Calculations on F-43m CdSe(110) on Fm-3m HfO2(110) with r2SCAN+rVV10 with HSE06 band edges yield a valence band step from the substrate to the film of 1.93 eV and a conduction band step from the substrate to the film of -2.11 eV. Calculations on Au(110) on top of NdScO<sub>3</sub>(001) with r2SCAN+rVV10 with HSE06 band edges (remark: this method failed a lab check: a barrier's change between two metals on one substrate; 4f levels left out) yield an electron Schottky barrier of 3.90 eV and a hole Schottky barrier of 2.22 eV. With r2SCAN+rVV10, we obtain for I4/mmm WSi2(110) on P63/mmc MoTe2(0001), fit 2 a minimum distance across the interface d<sub>min</sub> of 2.80 angstrom and an interfacial dipole of 0.121 eV. Calculations on the junction between AlN and Ga<sub>0.75</sub>Al<sub>0.25</sub>N, strained to AlN (0001) with HSE06+SOC yield a conduction band step from the first layer to the second layer of -1.14 eV, a calculated band gap of the first layer of 5.64 eV and a calculated band gap of the second layer of 3.86 eV. With r2SCAN+rVV10 with HSE06 band edges, we obtain for a Si<sub>2</sub>CN<sub>4</sub>(100)/ZnSnAs<sub>2</sub>(110) heterostructure a valence band step from the substrate to the film of -1.68 eV and a conduction band step from the substrate to the film of 3.45 eV. With r2SCAN, harmonic, we obtain for Zr<sub>3</sub>SiO<sub>8</sub> in I-42m, No. 121 a lowest optical phonon frequency ω<sub>opt</sub>(Γ) in r2SCAN (< 0 if imaginary) of 131 1/cm, a max. phonon frequency at q = 0 (r2SCAN, without NAC) of 847 1/cm, a r2SCAN minimum phonon frequency ω<sub>min</sub> over cell-doubling modes (< 0 if imaginary) of 25 1/cm, a largest imaginary phonon frequency (r2SCAN, given as negative, 0 if none) of 0 1/cm, an ω<sub>max</sub> (r2SCAN) of 927 1/cm and a mode-averaged phonon frequency ω<sub>avg</sub> from the r2SCAN meta-GGA of 423 1/cm. With r2SCAN+rVV10, we obtain for a GaP(110)/CuGaS<sub>2</sub>(110) junction a work of separation W<sub>sep</sub> of 1.69 J m-2, a minimum distance across the interface d<sub>min</sub> of 2.22 angstrom and an interfacial dipole of -0.108 eV. With r2SCAN+rVV10 with HSE06 band edges, we obtain for Hf<sub>3</sub>AlN(010) on top of BaAgSb(10-10) (remark: this method failed a lab check: a barrier's change between two metals on one substrate) an electron Schottky barrier of 0.102 eV and a hole Schottky barrier of 0.253 eV. Calculations on a MgF<sub>2</sub>(100)/BaHI(001) junction with r2SCAN+rVV10 yield a work of separation W<sub>sep</sub> of 0.443 J m-2, a minimum distance across the interface d<sub>min</sub> of 2.84 angstrom and an interfacial dipole of -0.199 eV. Calculations on a La<sub>2</sub>BiO<sub>2</sub>(101)/Cu(111) junction, fit 3 with r2SCAN+rVV10 yield a work of separation W<sub>sep</sub> of 1.55 J m-2, a minimum distance across the interface d<sub>min</sub> of 2.53 angstrom and a work function difference (film minus the substrate) of -1.29 eV. Calculations on P4/nmm NaMgAs(001) on I41/a HfGeO4(001) with r2SCAN+rVV10 with HSE06 band edges yield a valence band step from the substrate to the film of 5.22 eV and a conduction band step from the substrate to the film of 0.735 eV. With r2SCAN+rVV10, we obtain for Fm-3m Au(111) on P42/nmc ZrO2(100), fit 4 a minimum distance across the interface d<sub>min</sub> of 2.43 angstrom and an interfacial dipole of 1.02 eV.